DFT results

When CsTi$_3$O$_6$ (#8) is calculated with DFT-r2SCAN (remark: the magnetic order is undecided), the site magnetic moment (max.) is 0.36 μ_B, the saturation magnetic polarisation J$_s$ is 0.07 T and the energy of the lowest non-ferromagnetic order relative to the ferromagnetic state is 0.0 meV per magnetic atom.